Simulation summary

DFT (r2SCAN) run on Y6O3N2 (C2/m) finished: ⟨d_NN⟩ (Y site, 5-fold coordination) = 2.420 angstrom